The point defect Ru(Nb) in NbVO5 [Pnma, No. 62] (1 in every 4 substituted) was studied in TM (remark: doubtful: the moment doesn't fit the electron count, so bands are partly filled on this k-mesh), where its total magnetic moment per cell equals 2.5 Bohr magnetons and its maximum site-projected spin moment equals 1.471 Bohr magnetons.

Within MACE-MPA-0 (machine-learned potential), a (11-20) slab of Zr2AlC [R-3m, No. 166] (t_film = 8.2 Å) is found to have a surface energy per unit area of 2.07 J/m2.